r2SCAN+rVV10 with HSE06 band edges + a hydrogenic model with r2SCAN's band mass predicts that an interstitial Mg atom in cubic ordered InAs₀.₂₅P₀.₇₅ in No. 215 (ordered alloy) (remark: a lower state may be missing) has a (2+/+) defect level above the top of the valence band of 1.12 eV, a (2+/+) defect level below the bottom of the conduction band of 0.03 eV, a (+/0) defect level above the top of the valence band of 1.14 eV and a (+/0) defect level below the bottom of the conduction band of 0.01 eV.

r2SCAN+rVV10 + spin-orbit coupling gives single K adatom on a freestanding 1T-ZrS₂ monolayer (remark: a shallow level, mostly set by the cell's size; depends on the cell's size; such values missed their lab check) a (+/0) defect level above the top of the valence band of 1.30 eV, a (+/0) defect level below the bottom of the conduction band of 0.20 eV and a defect level ε(+1/0) with respect to the vacuum level of -5.46 eV.

DD-r2SCAN gives a complex of substitutional F on the O site and substitutional N on the O site in monoclinic ordered Hf₀.₅Zr₀.₅O₂ in No. 7 (ordered phase of the alloy, minimum-energy defect configuration at each q) (remark: its two charges lie on unlike sites or axes; not checked against measurements) a (2+/0) defect level above the top of the valence band of 2.03 eV, a pressure coefficient of ε(+2/0) − E_V of -10 meV/GPa and a pressure coefficient of the (+2/0) transition level relative to the conduction band, as depth below the CBM of 23 meV/GPa.

r2SCAN+rVV10 + spin-orbit coupling gives Ta_W defect in a free-standing 2H-WS₂ monolayer (remark: a carrier spreads over the cell; such values missed their lab check) a (0/-) defect level above the top of the valence band of 0.44 eV, a (0/-) defect level below the bottom of the conduction band of 1.27 eV and a defect level ε(0/-1) with respect to the vacuum level of -5.28 eV.

r²SCAN predicts that interstitial B in 4H-SiC in P63mc (net spin 0 μB at charge +1 and 1 μB at charge 0, in a metastable form at charge +1) (remark: one charge is never the lowest (negative U); this method missed its lab check) has a (+/0) defect level above the top of the valence band of 1.65 eV and a (+/0) defect level below the bottom of the conduction band of 0.95 eV.

DD-r2SCAN gives a complex of substitutional O on the N site and substitutional O on the N site in beta-N₄Si₃ (ground-state structure at each charge state q) (remark: the pair may not be bound; its two charges lie on unlike sites or axes; not checked against measurements) a (2+/0) defect level above the top of the valence band of 3.74 eV, a pressure coefficient of ε(+2/0) − E_V of 29 meV/GPa and a pressure coefficient of the (+2/0) transition level relative to the conduction band, as depth below the CBM of -15 meV/GPa.

r2SCAN+rVV10 gives Rh on Mo's site in free-standing monolayer 2H-MoSe2 (remark: such values missed their lab check) a (2+/+) defect level above the top of the valence band of -0.35 eV, a (2+/+) defect level below the bottom of the conduction band of 1.92 eV, a defect level ε(+2/+1) with respect to the vacuum level of -5.93 eV, a (+/0) defect level above the top of the valence band of 0.48 eV, a (+/0) defect level below the bottom of the conduction band of 1.09 eV and a defect level ε(+1/0) with respect to the vacuum level of -5.10 eV.

HSE gives a single copper atom adsorbed on a suspended InSe monolayer (remark: the same atoms are lower as another defect; such values missed their lab check) a (+/0) defect level above the top of the valence band of 1.78 eV, a (+/0) defect level below the bottom of the conduction band of 0.48 eV, a defect level ε(+1/0) with respect to the vacuum level of -4.65 eV, a (0/-) defect level above the top of the valence band of 1.99 eV, a (0/-) defect level below the bottom of the conduction band of 0.28 eV and a defect level ε(0/-1) with respect to the vacuum level of -4.44 eV.

r²SCAN gives substitutional Ta on the Hf site in ferroelectric orthorhombic HfO₂ (ground-state structure at each charge state q) (remark: not checked against measurements) a (+/0) defect level above the top of the valence band of 3.95 eV, a pressure coefficient of ε(+1/0) − E_V of 10 meV/GPa and a pressure coefficient of the (+1/0) transition level relative to the conduction band, as depth below the CBM of 1 meV/GPa.

G0W0@r2SCAN + r2SCAN+rVV10 relaxation energies gives substitutional La on the Mo site in 3R-MoS₂ (remark: the carriers may be the host's own; less sure for a partly filled d or f shell; not converged with the cell's size; not checked against measurements) a (-/2-) defect level above the top of the valence band of 0.73 eV.

rev-vdW-DF2 gives an adatom of Sn on free-standing monolayer 1T-SnS2 (remark: depends on the cell's size; such values missed their lab check) a (+/0) defect level above the top of the valence band of 0.93 eV, a (+/0) defect level below the bottom of the conduction band of 0.55 eV and a defect level ε(+1/0) with respect to the vacuum level of -6.01 eV.

HSE predicts that substitutional N on the O site in cubic O₃Y₂ in No. 206 (ground-state structure at each charge state q) (remark: not checked against measurements) has a (0/-) defect level above the top of the valence band of 2.44 eV, a pressure coefficient of ε(0/-1) − E_V of 7 meV/GPa and a pressure coefficient of the (0/-1) transition level relative to the conduction band, as depth below the CBM of 22 meV/GPa.